amorphous SiO2 with 1.4 free OH per nm², one impact of a neutral 50 eV Ar atom, incident at 30° from the normal, on a line that passes 1.84 Å from O 1.0 Å below the top and 1.53 Å from O 2.8 Å below the top, slab at 0 K | r2SCAN molecular dynamics (remark: one trajectory, not a mean; a learned potential made the glass) | closest approach d_min of the incident particle to any H atom: 2.70 Å | closest approach d_min of the incident particle to any O atom: 1.63 Å | closest approach d_min of the incident particle to any Si atom: 1.83 Å | max. recoil energy (target O atoms): 8.62 eV | max. recoil energy (target Si atoms): 1.63 eV | max. recoil energy (target H atoms): 0.17 eV